{"formula": "diamond cubic Si", "sg": "Fd-3m", "case": "W on Si's site, charge -1, spin 1/2, about D2d symmetry, nucleus: Si with 4 Si at 2.35 to 2.36 Å, 7.71 Å from the atom with the most spin, mean of 4 alike", "xc": "hybrid DFT (HSE06)", "N↑ − N↓ in the atom's Voronoi cell [electrons]": 0.002}
{"formula": "hexagonal lanthanum oxide", "sg": "No. 164", "case": "La-site Bi, charge +1, spin 1/2, about C3v symmetry, nucleus: Bi with 4 O at 2.13 to 2.14 Å, part of the defect, 2.13 Å from the atom with the most spin", "xc": "hybrid DFT (HSE06)", "remark": "this charge is never the stable one", "N↑ − N↓ in the atom's Voronoi cell [electrons]": 0.193, "s-projected spin magnetization within the atom's PAW sphere [electrons]": 0.149, "p-projected spin magnetization within the atom's PAW sphere [electrons]": 0.004, "d-orbital spin population in the atom's PAW sphere [electrons]": 0.006}
{"formula": "ferroelectric orthorhombic hafnium oxide", "case": "Hf-site Al adjacent to Hf-site Ta, charge +1, spin 1/2, about C1 symmetry, nucleus: Hf with 7 O at 2.02 to 2.46 Å, 2.46 Å from the atom with the most spin", "xc": "DD-PBE0 on HSE06 geometries", "remark": "the electron may be partly the host's own", "N↑ − N↓ in the atom's Voronoi cell [electrons]": -0.006}
{"formula": "4H-silicon carbide", "case": "Si-site vanadium adjacent to a vacant C site, 4H polytype, charge +1, spin 1, on the hexagonal site of C and the hexagonal site of Si, about C3v symmetry, nucleus: C with 4 Si at 1.86 to 1.91 Å, 3.48 Å from the atom with the most spin, mean of 6 alike", "xc": "r2SCAN on HSE06 geometries", "N↑ − N↓ in the atom's Voronoi cell [electrons]": 0.025}
{"formula": "baddeleyite (zirconia)", "case": "Zr-site Os, charge +2, spin 1, about C1 symmetry, nucleus: Os with 7 O at 1.88 to 2.10 Å, part of the defect and with the most spin", "xc": "r2SCAN on HSE06 geometries", "N↑ − N↓ in the atom's Voronoi cell [electrons]": 1.269}
{"formula": "w-aluminum nitride", "case": "Al-site Y adjacent to a vacant N site, charge -2, spin 1/2, about Cs symmetry, nucleus: Y with 4 N at 2.22 to 2.90 Å, part of the defect and with the most spin", "xc": "r2SCAN on HSE06 geometries", "N↑ − N↓ in the atom's Voronoi cell [electrons]": 0.259}
{"formula": "C-type yttrium oxide", "case": "Y-site Al adjacent to Y-site Zr, charge 0, spin 1/2, on the Y site with 6 O at a mean 2.28 Å and the Y site with 6 O at a mean 2.28 Å, about C1 symmetry, nucleus: Y with 6 O at 2.22 to 2.46 Å, 3.79 Å from the atom with the most spin", "xc": "PBEsol on HSE06 geometries", "N↑ − N↓ in the atom's Voronoi cell [electrons]": 0.165}